Calculated properties

crystal & system & method & remark & NQCC C_Q for ¹⁷O [MHz] \\
\hline
a-InGaZnO4 (cooling rate 270 K/ps) & O atom (bonded to 1 In and 2 Ga; 2.96 Å from the defect) at an O vacancy holding one H (charge +1; as H on metal; the missing O was bonded to 2 In, 1 Ga and 1 Zn; nearest metals Ga at 1.8 Å, Zn at 2.2 Å, In at 2.6 Å, In at 2.8 Å and Ga at 3.3 Å) & LAK on r²SCAN geometries & such values missed their lab check; a learned potential made the glass & 5.29 \\